With r2SCAN+rVV10, we obtain for K$_4$Y$_3$NpSe$_8$ (R$\bar{3}$m) an occupation n_3p per K atom of 6.0, a normalized first moment of the occupied K 3p projected density of states about the VBM of -14.24 eV, an occupation n_4d per Y atom of 1.7, an occupation n_6d per Np atom of 1.9, an occupation n_5f per Np atom of 4.2 and a normalized first moment of the occupied Np 5f projected density of states about the VBM of -0.32 eV.
Calculations on C20H8CoN6S8 (P-1) with r2SCAN+rVV10 yield an occupation n_3d per Co atom of 7.7, a normalized first moment of the occupied Co 3d projected density of states about the VBM of -1.74 eV, an occupation n_2p per C atom of 2.6, a normalized first moment of the occupied C 2p projected density of states about the VBM of -5.66 eV, an occupation n_2p per N atom of 3.5 and a normalized first moment of the occupied N 2p projected density of states about the VBM of -4.34 eV.
With r2SCAN+rVV10, we obtain for V4SbTe8 (F-43m) an occupation n_3d per V atom of 3.8, a normalized first moment of the occupied V 3d projected density of states about E$_F$ of -1.53 eV, an occupation n_5s per Sb atom of 1.8, a normalized first moment of the occupied Sb 5s projected density of states about E$_F$ of -9.76 eV, an occupation n_5p per Sb atom of 3.0 and an occupation n_5s per Te atom of 1.8.
With r2SCAN+rVV10, we obtain for CH$_3$NH$_3$SnI$_3$ (Pm) an occupation n_5p per Sn atom of 1.5, a normalized first moment of the occupied Sn 5p projected density of states about the VBM of -3.97 eV, an occupation n_2p per C atom of 3.1, a normalized first moment of the occupied C 2p projected density of states about the VBM of -7.30 eV, an occupation n_5p per I atom of 5.4 and a normalized first moment of the occupied I 5p projected density of states about the VBM of -2.95 eV.
With r²SCAN, we obtain for NaAgRhCl$_6$ (P$\bar{3}$1c) an occupation n_4d per Ag atom of 9.8, a normalized first moment of the occupied Ag 4d projected density of states about E$_F$ of -2.30 eV, an occupation n_4d per Rh atom of 7.5, a normalized first moment of the occupied Rh 4d projected density of states about E$_F$ of -2.62 eV, an occupation n_3p per Cl atom of 5.4 and a normalized first moment of the occupied Cl 3p projected density of states about E$_F$ of -2.35 eV.
Calculations on CsRhCdH$_6$ (P312) with r²SCAN yield an occupation n_1s per H atom of 1.3 and a normalized first moment of the occupied H 1s projected density of states about the VBM of -2.70 eV.
Calculations on MnV(PO4)2 (P1) with r2SCAN+U yield an occupation n_2p per O atom of 5.0 and a normalized first moment of the occupied O 2p projected density of states about the VBM of -4.63 eV.
With r²SCAN, we obtain for CrCoRuAl (F$\bar{4}$3m) an occupation n_3p per Al atom of 2.3 and a normalized first moment of the occupied Al 3p projected density of states about the VBM of -3.56 eV.